| formula | system | theory | remark | result |
|---|---|---|---|---|
| Al(CH3)ClF(ads) → Al(CH3)F(ads) + Cl(ads) on RuAl(110) with mixed Al/Ru termination | - | harmonic transition-state theory on rev-vdW-DF2 | this method missed its lab check on barriers | log10 of the forward rate constant in s⁻¹ (200 °C) 11.6; log10 of the forward rate constant in s⁻¹ (300 °C) 11.8; log10 of the forward rate constant in s⁻¹ (400 °C) 11.9; log10 of the backward rate constant in s⁻¹ (300 °C, per site at unit coverages) 11.8; log10 of the reaction probability per collision from the gas (300 °C) 0.0 |
| reaction Cu(hfac)(cod)* → Cu(cod)* + hfac* on Al-terminated θ-CuAl2(001) precovered with 3.8 CH3 per nm² | 1.83 nm² cell, cod: 1,5-cyclooctadiene, hfac: hexafluoroacetylacetonate | harmonic transition-state theory on optB88-vdW//rev-vdW-DF2 | the same calculation in rev-vdW-DF2 missed its lab check on clean surfaces' barriers; the surface itself rearranges; a bond is so stretched that an adsorbate may be little more than its pieces; an adsorbed state may be short-lived; it may split as it lands; the search may have missed a lower arrangement of the layer; may be too fast, as any rise to the separated fragments isn't counted | log10 of the forward rate constant in s⁻¹ (200 °C) 8.8; log10 of the forward rate constant in s⁻¹ (300 °C) 9.5; log10 of the forward rate constant in s⁻¹ (400 °C) 10.0 |
| Langmuir–Hinshelwood step MoO2Br2* + Si* → MoO2Br* + SiBr* on Si-precovered (17.7 Si per nm²), Si-terminated Mo3Si(110) | 1.35 nm² cell | harmonic transition-state theory on rev-vdW-DF2 | this method missed its lab check on clean surfaces' barriers; the surface itself rearranges; an adsorbed state may be short-lived; the layer rearranges into a higher form than its reference, and a lower one may exist; the search may have missed a lower arrangement of the layer; a lower path, on which other bonds change too, may exist; a lower minimum lies just before the saddle | log10 of the forward rate constant in s⁻¹ (200 °C, per site at unit coverages) 9.3; log10 of the forward rate constant in s⁻¹ (300 °C, per site at unit coverages) 9.8; log10 of the forward rate constant in s⁻¹ (400 °C, per site at unit coverages) 10.2 |
| reaction Mo(CH2CHCH2)Cp(CO)* → Mo(CH2CHCH2)(Cp)* + CO* on Mo(321) | - | harmonic transition-state theory on optB88-vdW//rev-vdW-DF2 | the same calculation in rev-vdW-DF2 missed its lab check on barriers; an adsorbate's ring lies on the surface, and has nearly left its metal; the barrier may be too low, as DFT didn't follow the whole path | log10 of the forward rate constant in s⁻¹ (200 °C) 6.4; log10 of the forward rate constant in s⁻¹ (300 °C) 7.6; log10 of the forward rate constant in s⁻¹ (400 °C) 8.5 |
| the reaction ZrCp2Cl* → ZrCp2* + Cl* on Al-terminated D023-ZrAl3(110) | - | harmonic transition-state theory on optB88-vdW//rev-vdW-DF2 | the same calculation in rev-vdW-DF2 missed its lab check on barriers; the barrier may be far too high, as the path may not begin at the reactant's lowest pose | log10 of the forward rate constant in s⁻¹ (200 °C) 3.1; log10 of the forward rate constant in s⁻¹ (300 °C) 4.7; log10 of the forward rate constant in s⁻¹ (400 °C) 5.9; log10 of the backward rate constant in s⁻¹ (300 °C, per site at unit coverages) 6.2 |
| the reaction RhCl(CO)2* → RhCl(CO)* + CO* on Rh(211) precovered with 3.7 Si per nm² | 1.07 nm² cell | harmonic transition-state theory on optB88-vdW//rev-vdW-DF2 | the same calculation in rev-vdW-DF2 missed its lab check on clean surfaces' barriers; a bond is so stretched that an adsorbate may be little more than its pieces; a ligand is bound by another atom than usual; an adsorbed state may be short-lived; it may split as it lands; may be too fast, as any rise to the separated fragments isn't counted | log10 of the forward rate constant in s⁻¹ (200 °C) 12.3; log10 of the forward rate constant in s⁻¹ (300 °C) 12.3; log10 of the forward rate constant in s⁻¹ (400 °C) 12.4 |
| the reaction Ti(cyclo[CCHCHCHCH])(Cp)* → Ti(Cp)* + cyclo[CCHCHCHCH]* on N/Ti-terminated TiN(100) | - | harmonic transition-state theory on RPBE//rev-vdW-DF2 | - | log10 of the forward rate constant in s⁻¹ (200 °C) -5.4; log10 of the forward rate constant in s⁻¹ (300 °C) -2.1; log10 of the forward rate constant in s⁻¹ (400 °C) 0.3; log10 of the backward rate constant in s⁻¹ (300 °C, per site at unit coverages) 9.5 |
| COOH* → COH* + O* on Ir(100) | - | harmonic transition-state theory on RPBE//rev-vdW-DF2 | - | log10 of the forward rate constant in s⁻¹ (200 °C) 2.6; log10 of the forward rate constant in s⁻¹ (300 °C) 4.4; log10 of the forward rate constant in s⁻¹ (400 °C) 5.6; log10 of the backward rate constant in s⁻¹ (300 °C, per site at unit coverages) 6.5 |
| the reaction CH2C(C)C(CH3)CO* + O* → CHC(C)C(CH3)CO* + OH* on Ru(10-15) | - | harmonic transition-state theory on RPBE//rev-vdW-DF2 | the barrier may be far too high, as the path may not begin at the reactant's lowest pose | log10 of the forward rate constant in s⁻¹ (200 °C, per site at unit coverages) -7.9; log10 of the forward rate constant in s⁻¹ (300 °C, per site at unit coverages) -4.3; log10 of the forward rate constant in s⁻¹ (400 °C, per site at unit coverages) -1.7; log10 of the backward rate constant in s⁻¹ (300 °C, per site at unit coverages) -3.6 |
| Hf(NH3)I4(ads) → Hf(NH3)I3(ads) + I(ads) on HfN(100) with mixed Hf/N termination | - | harmonic transition-state theory on r²SCAN+rVV10//rev-vdW-DF2 | the same calculation in rev-vdW-DF2 missed its lab check on barriers | log10 of the forward rate constant in s⁻¹ (200 °C) 7.6; log10 of the forward rate constant in s⁻¹ (300 °C) 8.5; log10 of the forward rate constant in s⁻¹ (400 °C) 9.1; log10 of the backward rate constant in s⁻¹ (300 °C, per site at unit coverages) 10.6 |
| reaction ZrCp2Cl2* + Si* → ZrCp2Cl* + SiCl* on Si-terminated ZrSi2(021) (axes c < a < b) | - | harmonic transition-state theory on r²SCAN+rVV10//rev-vdW-DF2 | the same calculation in rev-vdW-DF2 missed its lab check on barriers; the barrier may be far too high, as the path may not begin at the reactant's lowest pose | log10 of the forward rate constant in s⁻¹ (200 °C, per site at unit coverages) 4.7; log10 of the forward rate constant in s⁻¹ (300 °C, per site at unit coverages) 6.1; log10 of the forward rate constant in s⁻¹ (400 °C, per site at unit coverages) 7.0; log10 of the backward rate constant in s⁻¹ (300 °C, per site at unit coverages) 5.8 |
| CoCl2* → CoCl* + Cl* on the Si-terminated CoSi2(111) surface with 5.4 CH3/nm² preadsorbed | 1.12 nm² cell | harmonic transition-state theory on r²SCAN+rVV10//rev-vdW-DF2 | the same calculation in rev-vdW-DF2 missed its lab check on clean surfaces' barriers; the surface itself rearranges; the layer rearranges into a lower form than its reference; the saddle has no imaginary mode on a rigid slab | log10 of the forward rate constant in s⁻¹ (200 °C) 6.6; log10 of the forward rate constant in s⁻¹ (300 °C) 7.6; log10 of the forward rate constant in s⁻¹ (400 °C) 8.4; log10 of the backward rate constant in s⁻¹ (300 °C, per site at unit coverages) 5.7 |